When H2 Hf1 Se1 (R3m) is calculated with HSE06, the theoretical smallest direct gap is 1.304 eV.

When C2 Cs1 Cu1 (P4/mmm) is calculated with GW (G0W0@HSE06), the theoretical smallest direct gap is 3.720 eV.

We ran r2SCAN on Hg2 Mg2 S1 Se3 (P3m1) (-3% biaxial (10-10) strain at constant perpendicular cell length) and found that its theoretical smallest direct gap is 0.547 eV.

We ran HISS on Cs2TeS2 (Cmc21) and found that its theoretical smallest direct gap is 2.545 eV, its hole mass (harmonic mean over directions) is 3.812 m_e, its shear modulus (Hill average) is 7.97 GPa, its Young's modulus (Hill average) is 20.18 GPa, its Poisson's ratio (Hill average) is 0.266 and its longitudinal speed of sound in a polycrystal is 2.468 km/s.

When BeHg2MgTe4 (I-4) is calculated with DD-RSH-CAM+SOC, the theoretical smallest direct gap is 1.497 eV.

We ran r²SCAN+D3(BJ) on Ga1 In1 O6 Sc2 (P-3m1) (pressurized to 1.5 GPa) and found that its theoretical smallest direct gap is 2.877 eV.

When Ag3 Bi1 S4 (I-42m) (at the lattice parameters of Ag3BiSe4) is calculated with HSE06 (remark: doubtful), the theoretical smallest direct gap is 0.411 eV.

When Cs2LiGaF6 (Fm-3m) is calculated with DD-r²SCANH, the theoretical smallest direct gap is 11.64 eV.